DFT results

ZrVZn in #74
functional: LDA
remark: doubtful: it includes the strain energy of another functional's geometry
E$_{mix}$ (ref. ZrV$_2$ and ZrZn$_2$, both Fd-3m): 21.49 meV per atom